DFT results

HSE06 on r²SCAN geometries run on amorphous In-Ga-Zn-O (In:Ga:Zn = 1:2:1), Zn atom (bonded to 5 O; 3.62 Å from the defect) at an O vacancy with one H 3.9 Å away (charge -1; as H on metal; the missing O was bonded to 1 In, 2 Ga and 1 Zn; the metals nearest to the vacant site are Ga at 1.8 Å, In at 2.0 Å, In at 2.2 Å, Zn at 2.5 Å and In at 3.2 Å) (remark: such values missed their lab check; a learned potential made the glass; the structure isn't a minimum in HSE06; metals trap two of the electrons, and in HSE06 such forms are almost never as stable as charge +1) finished: ⁶⁷Zn NQCC (C_Q) = 18.9 MHz
r²SCAN with semicore states run on amorphous In-Ga-Zn oxide (In:Ga:Zn = 1:4:1), Zn atom (bonded to 4 O at 1.91 to 2.33 Å), defect-free, quenched sample 3 (remark: such values missed their lab check; a learned potential made the glass) finished: ⁶⁷Zn NQCC (C_Q) = -44.9 MHz
LAK on r²SCAN geometries run on amorphous oxide of Ga and Zn in the atomic ratio 5:1, Zn atom (bonded to 4 O; 3.79 Å from the defect) at an O vacancy holding one H (charge +1; as H on metal; the missing O was bonded to 2 Ga and 1 Zn; nearest metals Ga at 1.8 Å, Ga at 2.2 Å, Zn at 2.4 Å, Ga at 2.9 Å and Ga at 3.1 Å) (remark: such values missed their lab check; a learned potential made the glass) finished: ⁶⁷Zn NQCC (C_Q) = -20.1 MHz
LAK on r²SCAN geometries run on amorphous In-Zn oxide (In:Zn = 1:3), Zn atom (bonded to 4 O; 3.00 Å from the defect) at interstitial H (charge +1; as a hydroxyl; nearest metals Zn at 2.4 Å, Zn at 2.4 Å, Zn at 2.5 Å, Zn at 2.5 Å and In at 3.0 Å) (remark: such values missed their lab check; a learned potential made the glass; includes a lasting rearrangement of the glass; the sign means little, as η is near 1) finished: ⁶⁷Zn NQCC (C_Q) = 25.4 MHz
HSE06 on r²SCAN geometries run on amorphous oxide of Ga and Zn in the atomic ratio 1:1, Zn atom (bonded to 4 O; 3.01 Å from the defect) at an O vacancy holding two H (charge 0; as two H on metals; the missing O was bonded to 2 Ga and 1 Zn; nearest metals Ga at 1.7 Å, Ga at 2.0 Å, Zn at 2.4 Å, Zn at 3.0 Å and Zn at 3.3 Å) (remark: such values missed their lab check; a learned potential made the glass) finished: ⁶⁷Zn NQCC (C_Q) = 19.6 MHz
LAK on r²SCAN geometries run on amorphous oxide of Ga and Zn in the atomic ratio 1:5, Zn atom (bonded to 3 O and 1 H; to 4 O without the defect; 1.71 Å from the defect) (the lower in coupling of 2 such) at an O vacancy holding two H (charge 0; as two H on metals; the missing O was bonded to 1 Ga and 3 Zn; nearest metals Ga at 1.8 Å, Zn at 2.0 Å, Zn at 2.7 Å, Zn at 2.8 Å and Zn at 3.1 Å) (remark: such values missed their lab check; a learned potential made the glass) finished: ⁶⁷Zn NQCC (C_Q) = -13.8 MHz
HSE06 on r²SCAN geometries run on a-InGaZnO4 model prepared by cooling at 3 K/ps, Zn atom (bonded to 4 O; 2.91 Å from the defect) (the higher in coupling of 2 such) at an O vacancy with one H 3.6 Å away (charge -1; as H on metal; the missing O was bonded to 2 In and 1 Zn; the metals nearest to the vacant site are Zn at 1.4 Å, Ga at 1.5 Å, In at 2.4 Å, Zn at 2.9 Å and Zn at 3.5 Å) (remark: such values missed their lab check; a learned potential made the glass; metals trap two of the electrons, and in HSE06 such forms are almost never as stable as charge +1) finished: ⁶⁷Zn NQCC (C_Q) = 27.7 MHz
HSE06 on r²SCAN geometries run on amorphous oxide of In and Zn in the atomic ratio 1:5, Zn atom (bonded to 4 O; 3.78 Å from the defect) at interstitial H (charge -1; as H on metal; nearest metals Zn at 1.7 Å, Zn at 1.8 Å, Zn at 2.2 Å, Zn at 2.7 Å and Zn at 2.7 Å) (remark: such values missed their lab check; a learned potential made the glass; usually not the lowest form at this charge) finished: ⁶⁷Zn NQCC (C_Q) = 10.1 MHz